| compound | symmetry | functional | rise of pressure for each kelvin at fixed volume and 300 K by PBEsol [MPa/K] |
|---|---|---|---|
| ThP2 | Pnma | GGA-PBEsol | 2.34 |
| PtNi5Ti2 | Cmcm | GGA-PBEsol | 6.23 |
| BaZnBr4 | P-421c | GGA-PBEsol | 1.06 |